{"formula": "monoclinic AlGaTe₃", "sg": "Cc", "xc": "HSE06", "remark": "doubtful: it includes the strain energy of another functional's geometry", "mixing energy relative to Al₂Te₃ and Ga₂Te₃ in the Imm2 structure [meV/atom]": 0.433}